Q: What does r2SCAN+rVV10//rev-vdW-DF2 give for N2H4* → NH2NH* + H* on Mo(321) precovered with 3.6 N(CH3)2/nm² (slab cell with a surface area of 1.11 nm²) (remark: the same calculation in rev-vdW-DF2 missed its lab check on clean surfaces' barriers; any barrier to entering the layer is left out)?
A: The TS energy vs. gas-phase reactant is -0.86 eV.

Q: What does optB88-vdW//rev-vdW-DF2 give for the reaction Ru(EtCp)(dmpd)* → Ru(dmpd)* + (EtCp)* on Ru(10-15) precovered with 5.9 NH per nm² (1.69 nm² cell, dmpd: 2,4-dimethylpentadienyl) (remark: the same calculation in rev-vdW-DF2 missed its lab check on clean surfaces' barriers; the barrier may be far too high, as the path may not begin at the reactant's lowest pose; the saddle has no imaginary mode on a rigid slab; the layer rearranges into a higher form than its reference, and a lower one may exist; the search may have missed a lower arrangement of the layer)?
A: The TS energy vs. gas-phase reactant is -1.70 eV.

Task: estimate the optB88-vdW//rev-vdW-DF2 result for the reaction IrCp(CO)2* → Ir(CO)2* + (Cp)* on Ir(211) precovered with 5.5 H per nm² (slab cell with a surface area of 1.82 nm²) (remark: the same calculation in rev-vdW-DF2 missed its lab check on clean surfaces' barriers; the saddle is mainly another motion than the bond's breaking).
Answer: TS energy vs. gas-phase reactant -3.28 eV

Task: estimate the r2SCAN+rVV10//rev-vdW-DF2 result for the reaction Rh(EtCp)(cod)* → Rh(cyclo[CCH2CH2CHCHCH2CH2CH])(EtCp)* + H* on Rh(100) (cod: 1,5-cyclooctadiene) (remark: the same calculation in rev-vdW-DF2 missed its lab check; the path may rise further; only an estimate, as no saddle converged; further bonds break past the saddle).
Answer: TS energy vs. gas-phase reactant -2.33 eV